Simulation summary

At the DFT-LDA level, an ultrathin sheet of bismuth sulfide shows an E_vac − E_VBM of 6.60 eV.
At the GGA-PBEsol level, BaMg4Y (space group P-6m2) shows a volume per atom of 28.5 Å³/atom.